First-principles data

H–Os pair (neutral atoms, isolated), lowest electronic state identified by scalar-relativistic r²SCAN → energy separation of the two lowest-lying electronic configurations found at an internuclear distance of 0.07 Å 0.04 eV, energy separation of the two lowest-lying electronic configurations found at an internuclear distance of 0.1 Å 0.03 eV, energy separation of the two lowest-lying electronic configurations found at an internuclear distance of 0.15 Å 0.02 eV, energy separation of the two lowest-lying electronic configurations found at an internuclear distance of 0.2 Å 0.05 eV, energy separation of the two lowest-lying electronic configurations found at an internuclear distance of 0.25 Å 0.08 eV, energy separation of the two lowest-lying electronic configurations found at an internuclear distance of 0.3 Å 0.13 eV
Zr–In pair (neutral atoms, isolated), lowest electronic state identified by scalar-relativistic r²SCAN → energy separation of the two lowest-lying electronic configurations found at an internuclear distance of 1.4 Å 0.06 eV, energy separation of the two lowest-lying electronic configurations found at an internuclear distance of 1.5 Å 0.01 eV, energy separation of the two lowest-lying electronic configurations found at an internuclear distance of 1.8 Å 0.01 eV, energy separation of the two lowest-lying electronic configurations found at an internuclear distance of 2.2 Å 0.34 eV, energy separation of the two lowest-lying electronic configurations found at an internuclear distance of 2.4 Å 0.55 eV, energy separation of the two lowest-lying electronic configurations found at an internuclear distance of 2.6 Å 0.33 eV